{"formula": "Ni3Cu3Fe", "sg": "R3m", "xc": "BEEF-vdW", "density of states within about 0.2 eV of the Fermi level [states/eV per atom]": 0.902, "spin polarisation near the Fermi level [%]": -58.86, "largest spin moment on one atom [μB]": 2.492}
{"formula": "Ni2Pd4Ge3", "sg": "Amm2", "xc": "SG4", "density of states within about 0.2 eV of the Fermi level [states/eV per atom]": 0.322}
{"formula": "Sb2Ga2Se3Te3", "sg": "P2/m", "case": "+5.4% shear strain between [010] and [100]", "xc": "rev-vdW-DF2", "density of states within about 0.2 eV of the Fermi level [states/eV per atom]": 0.360, "energy relative to the unstrained cell [meV/atom]": 6.237, "shear stress [GPa]": 1.324}
{"formula": "Ga2Ag2La", "sg": "I4/mmm", "xc": "BEEF-vdW", "density of states within about 0.2 eV of the Fermi level [states/eV per atom]": 0.593}
{"formula": "AlInPt6", "sg": "P4/mmm", "xc": "r2SCAN-L", "density of states within about 0.2 eV of the Fermi level [states/eV per atom]": 0.764}
{"formula": "In2Au", "sg": "Fm-3m", "case": "+1.8% shear strain between [001] and [110]", "xc": "rev-vdW-DF2", "remark": "doubtful: the k-mesh, or the interpolation on it, may be too coarse", "density of states within about 0.2 eV of the Fermi level [states/eV per atom]": 0.346, "mean Fermi velocity [10⁵ m/s]": 11.39}
{"formula": "WZr2Si2", "sg": "P4/mbm", "case": "+0.8% biaxial strain in the (001) plane", "xc": "GGA-PBEsol", "density of states within about 0.2 eV of the Fermi level [states/eV per atom]": 0.332, "energy relative to the unstrained cell [meV/atom]": 2.226, "mean in-plane stress, positive in tension [GPa]": 2.798}
{"formula": "Ta2W5", "sg": "R-3m", "xc": "HSE", "density of states within about 0.2 eV of the Fermi level [states/eV per atom]": 0.318, "shear modulus (Hill average) [GPa]": 126.8, "Young's modulus (Hill average) [GPa]": 331.9, "elastic constant C11 [GPa]": 465.4, "elastic constant C12 [GPa]": 199.5, "elastic constant C13 [GPa]": 218.4}